{"compound": "TiNbO4", "space_group": "Cmmm", "system": "ε_biax = +3% in the (001) plane, all other strains zero", "method": "PBEsol", "mean nearest-neighbour (NN) spacing [Å]": 2.018, "min. Nb–1NN distance [Å]": 2.045, "longest Nb–neighbour distance in the first coordination sphere [Å]": 2.073}
{"compound": "YSc2InN4", "space_group": "I-4m2", "system": "-1% biaxial strain in the (001) plane", "method": "LAK", "calculated minimum direct band gap [eV]": 1.391}
{"compound": "RuCo3PtSi10", "space_group": "Imm2", "method": "LDA", "density of electronic states g(E) within roughly 0.4 eV on either side of the Fermi level [states/eV per atom]": 0.388}
{"compound": "TaNbP2", "space_group": "Imm2", "system": "+2% biaxial strain in the (100) plane", "method": "PET-OMat-S+D3(BJ) (machine-learned potential)", "remark": "without LO-TO splitting", "highest phonon wavenumber at q = 0 (without LO–TO splitting) [1/cm]": 387}